Simulation summary

r2SCAN+rVV10 run on a free-standing (110) film of 8 cation layers cut from rutile (P42/mnm) GeO2, bare (remark: not checked against measurements) finished: mean bond length of O bound to 2 cations (at the surface) = 1.79 Å, mean Bader charge of O bound to 2 cations (at the surface) = -1.21 e, mean bond length of O bound to 3 cations (at the surface) = 1.91 Å, mean Bader charge of O bound to 3 cations (at the surface) = -1.26 e